near-interfacial O_i defect in a SiO2/Si3N4 stack (amorphous Si3N4 layer, 2.4 Å away from interface 1, bonded to 2 silicon atom(s) when the charge is 0 and 2 when it is -2) was studied in TASK (remark: one site in one model; a metastable level in HSE06; the same calculation in HSE06 missed its lab check), where its 0/-1 trap level above the valence band edge of amorphous Si3N4 equals 1.45 eV and its -1/-2 trap level above the valence band edge of amorphous Si3N4 equals 0.85 eV.